DFT results

1. intermetallic Ti2CuAu2 (C2/m): r2SCAN meta-GGA states at the Fermi level 0.51 per eV per atom
2. Y2RhIr3P4 (P-4m2): r2SCAN meta-GGA field gradient Vzz (Y) 0.48 ×10²¹ V/m², field gradient's asymmetry (Y) 0.41, field gradient Vzz (Rh) -7.47 ×10²¹ V/m², field gradient's asymmetry (Rh) 0.00
3. Pr2Co15Al2 (R-3m): r2SCAN meta-GGA nearest neighbours (Co–Co) 2.36 Å, nearest neighbours (Co–Al) 2.55 Å, nearest neighbours (Pr–Co) 2.93 Å
4. Sr2IrCuGa4 (Amm2): r2SCAN meta-GGA permittivity at 633 nm (ε1) -7.9, permittivity at 633 nm (ε2) 12
5. lanthanum zinc nitride (La2Zn2N3) (C2/m): r2SCAN meta-GGA width of hyperbolic range 0.75 eV, mean interband ε2 from 800 to 2500 nm 1.2
6. Tl8SeI3Cl3 (R-3m): r²SCAN+rVV10 nearest neighbours (Tl–Se) 3.10 Å, nearest neighbours (Tl–Cl) 3.17 Å, nearest neighbours (Tl–I) 3.45 Å
7. NiSr3Ge2O8 (P-3m1): r²SCAN+U energy above hull 44 meV/atom, density 5.24 g/cm³
8. Ga10Si2O19 (Cmc21): r2SCAN meta-GGA electrons per atom (filled shells, O 2p) 5.0, band centre from the valence band top (filled shells, O 2p) -2.99 eV
9. scandium nickel silicide (ScNi5Si2) (Immm): r2SCAN meta-GGA mean Bader charge (Sc) 1.64 e, mean Bader charge (Ni) -0.43 e, mean Bader charge (Si) 0.25 e
10. ZrSe2O8 (Pnma): r²SCAN shifted to the HSE06 gap refractive index at long wavelengths 1.85, electronic permittivity 3.42, refractive index at 589 nm 1.88, birefringence at long wavelengths 0.024, birefringence at 589 nm 0.024, Abbe number 40
11. CaGa2VO6 (C2/c): r²SCAN+U gap slope with pressure 5.9 meV/GPa, calculated gap slope with log volume -0.58 eV, calculated least direct gap slope with log volume -0.58 eV, log moment slope with log volume 0.06, hydrostatic bulk modulus 98.7 GPa
12. Sc8C3OS3 (R-3m): r2SCAN meta-GGA mean Bader basin volume (Sc) 11.1 Å³, mean Bader basin volume (C) 19.5 Å³, mean Bader basin volume (O) 14.2 Å³, mean Bader basin volume (S) 23.8 Å³
13. thallium lead cerium sulfide (Tl2PbCeS4) (P2/m): r²SCAN+rVV10 shifted to the HSE06 gap refractive index at long wavelengths 2.96, electronic permittivity 8.74, refractive index at 589 nm 3.18, birefringence at long wavelengths 0.089, birefringence at 589 nm 0.126, onset of direct absorption at 1 per μm 1.30 eV
14. LiCu2F6 (P42/mnm): r2SCAN meta-GGA mean Bader charge (Li) 0.92 e, mean Bader charge (Cu) 1.62 e, mean Bader charge (F) -0.69 e
15. cesium lead cadmium selenide (Cs2PbCd2Se4) (C2/m): r²SCAN+rVV10 distance to the next valence band 0.69 eV
16. intermetallic Ta2W2Ru (I4/mmm): r2SCAN meta-GGA nearest neighbours (W–W) 2.73 Å, nearest neighbours (Ta–Ru) 2.75 Å